Within GGA-PBE, B20 RuGe (P213) (-1% biaxial strain in the (111) plane) is found to have a cell volume per atom of 14.4 Å3/atom.
Al2PSb (R3m) (under an applied pressure of 8 GPa) was studied in PET-OMat-S (machine-learned potential) (remark: without LO-TO splitting), where its highest Γ-point phonon frequency equals 456 cm⁻¹.
CdCoO2 (P-4m2) was studied in GGA-PBE (remark: not the ground state), where its single-crystal elastic constant C12 equals 107.2 GPa, its single-crystal elastic constant C13 equals 113.0 GPa, its single-crystal elastic constant C33 equals 107.5 GPa, its single-crystal elastic constant C44 equals 19.34 GPa, its largest local spin magnetic moment μ_spin equals 2.590 Bohr magnetons and its VRH Poisson's ratio equals 0.439.
Pt2RuIrSi4 (Pm) (under an applied pressure of 12 GPa) was studied in LAK, where its electronic density of states near the Fermi level (within about 0.2 eV) equals 0.143 states/eV per atom, its spin polarization near the Fermi level equals 16.90 % and its largest local spin magnetic moment μ_spin equals 0.288 Bohr magnetons.
Within r²SCAN, Co2GeSi (P2_1) (+0.75% strain applied along the [100] axis) is found to have a cell volume per atom of 11.3 Å3/atom.
CoNiF4 (Cmmm) (+1.2% (001) biaxial strain) was studied in GGA-PBEsol, where its largest local spin magnetic moment μ_spin equals 2.607 Bohr magnetons.
Within PET-OMat-S (machine-learned potential), Sn5C3 (P-43m) (remark: without LO-TO splitting) is found to have a highest Γ-point phonon frequency of 459 cm⁻¹.
InAl2Sb3 (I-4m2) was studied in GGA-PBEsol, where its calculated E_g equals 0.77 eV.
Within GGA-PBEsol, dhcp Co is found to have a magnetic moment of 1.60 μ_B/atom. As measured, Co (phase not stated) has a saturation moment per atom of 1.72 μB (at absolute zero).
Ni6GaAl (P4/mmm) (+3% biaxial strain in the (001) plane) was studied in GGA-PBEsol, where its cell volume per atom equals 11.1 Å3/atom.
Within SevenNet-0 (machine-learned potential), W8CoCuSi2 (P422) is found to have a single-crystal elastic constant C44 of 73.43 GPa.
Ti2CSn MAX phase was studied in WC, where its electronic density of states near the Fermi level (within about 0.2 eV) equals 0.448 states/eV per atom.
Within GGA-PBEsol, EuTe (Fm-3m) is found to have a mean magnitude of the group velocity on the Fermi surface of 1.567 10⁵ m/s and a largest local spin magnetic moment μ_spin of 6.598 Bohr magnetons. In experiments on EuTe (Fm-3m), the ordered moment is 6.94 μB (NaCl type, for Eu, extrapolated to 0 K).
WMo3S4Se4 (P3m1) (under +5.4% shear between [11-20] and [1-100]) was studied in PBE+D3(BJ), where its nearest-neighbor distance averaged over all atoms equals 2.437 Å, its smallest first-neighbour distance of sulfur equals 2.385 Å and its longest S bond length in the first coordination shell equals 2.437 Å.
InAl3O6 (R3) was studied in MACE-MPA-0 (machine-learned potential), where its frequency of the lowest Γ-point optical mode (negative values denote imaginary frequencies) equals 167.8 cm⁻¹.
Within GGA-PBEsol, CaBaHfZrO6 (Pm) (uniaxial [100] strain of +3%, laterally clamped) is found to have a CBM effective mass of 0.73 m_0.
PbSiGe6 (Amm2) (-1.6% strain applied along the [010] axis) was studied in GGA-PBE, where its calculated E_g equals 0.00 eV.
Within PBEsol+D3(BJ), ZnS (P6_3/mmc) (remark: doubtful: it includes the strain energy of another functional's geometry) is found to have a total energy with respect to the R3m structure of 243.5 meV/atom.
Sr2Hf2O5Te (I422) (at 6 GPa) was studied in r²SCAN, where its unit-cell parameter a equals 5.757 Å, its c equals 9.587 Å, its D_calc equals 7.734 g/cm³, its nearest-neighbor distance averaged over all atoms equals 2.310 Å, its smallest first-neighbour distance of tellurium equals 2.690 Å and its longest Te bond length in the first coordination shell equals 3.167 Å.
InFeO3 (R-3c) was studied in SevenNet-0 (machine-learned potential), where its single-crystal elastic constant C44 equals 49.03 GPa, its VRH Poisson's ratio equals 0.344, its polycrystalline longitudinal sound velocity equals 5.602 km s⁻¹, its polycrystalline shear wave velocity equals 2.732 km s⁻¹ and its Debye temperature derived from elastic moduli equals 402.4 K.
Within PBE+U, K2Co2O3F2 (Cm) is found to have a unit-cell parameter a of 11.15 Å, a b-axis length of 8.331 Å, a c of 6.697 Å and a conventional unit cell angle β of 90.60 °.
antifluorite Li2Te (under an applied pressure of 1.5 GPa) was studied in r²SCAN+D3(BJ), where its CBM effective mass equals 0.34 m_0.
D022 TiAl3 (I4/mmm) was studied in GGA-PBEsol, where its cell volume per atom equals 15.6 Å3/atom.
Within PBE+U, Fe5PO8 (C2) is found to have a ΔE_f of -1.72 eV/atom.